formula & symmetry & theory & result \\
\hline
Ba2WRe2O12 & P21 & r2SCAN meta-GGA & theoretical density 4.62 g/cm³; E$_{compound}$ − E$_{competing}$ phases 52 meV/atom; cohesive energy E$_{c}$ 5.99 eV per atom \\
Pt3Ag5Ga & P-3m1 & r2SCAN meta-GGA & theoretical density 13.03 g/cm³; E$_{compound}$ − E$_{competing}$ phases 19 meV/atom; cohesive energy E$_{c}$ 4.00 eV per atom; Fermi-level density of states 0.33 per eV per atom \\
NbPt & P4/mmm, #123 & r2SCAN meta-GGA & theoretical density 14.80 g/cm³; E$_{compound}$ − E$_{competing}$ phases -56 meV/atom; cohesive energy E$_{c}$ 6.77 eV per atom; Fermi-level density of states 0.56 per eV per atom \\
ordered Hg$_{0.75}$Cd$_{0.25}$O & C2, #5 & r2SCAN+rVV10 & theoretical density 10.55 g/cm³; E$_{compound}$ − E$_{competing}$ phases 10 meV/atom; cohesive energy E$_{c}$ 2.53 eV per atom \\
NaLaCo$_{2}$O$_{5}$ & P2$_{1}$/m, #11 & r2SCAN+U & theoretical density 5.91 g/cm³; E$_{compound}$ − E$_{competing}$ phases 30 meV/atom \\
SrB$_{2}$S$_{4}$ & P2$_{1}$/c, #14 & r2SCAN meta-GGA & theoretical density 2.97 g/cm³; E$_{compound}$ − E$_{competing}$ phases -18 meV/atom; cohesive energy E$_{c}$ 4.81 eV per atom \\
Li$_{2}$Mg$_{2}$Te$_{3}$ & Cmcm, #63 & r2SCAN meta-GGA & theoretical density 3.40 g/cm³; E$_{compound}$ − E$_{competing}$ phases 83 meV/atom; cohesive energy E$_{c}$ 2.95 eV per atom \\
Zr4BN3 & Pm-3m & r2SCAN meta-GGA & theoretical density 6.87 g/cm³; E$_{compound}$ − E$_{competing}$ phases 21 meV/atom; cohesive energy E$_{c}$ 7.08 eV per atom; Fermi-level density of states 0.30 per eV per atom \\
SrSnBi2 & P4/mmm & r2SCAN+rVV10 & theoretical density 8.48 g/cm³; E$_{compound}$ − E$_{competing}$ phases 80 meV/atom; cohesive energy E$_{c}$ 3.09 eV per atom; Fermi-level density of states 0.55 per eV per atom \\
Hf$_{6}$Ni$_{7}$Ga$_{16}$ & Fm$\bar{3}$m, #225 & r2SCAN meta-GGA & theoretical density 10.12 g/cm³; E$_{compound}$ − E$_{competing}$ phases 42 meV/atom; cohesive energy E$_{c}$ 4.49 eV per atom; Fermi-level density of states 0.30 per eV per atom \\
Cs$_{8}$Hf$_{2}$Zr$_{2}$Ti$_{11}$GeO$_{35}$Te & P1, #1 & r2SCAN meta-GGA & theoretical density 4.34 g/cm³; E$_{compound}$ − E$_{competing}$ phases 31 meV/atom; cohesive energy E$_{c}$ 6.15 eV per atom \\
TiSi$_{2}$O$_{6}$ & C2/c, #15 & r2SCAN meta-GGA & theoretical density 3.17 g/cm³; cohesive energy E$_{c}$ 6.55 eV per atom \\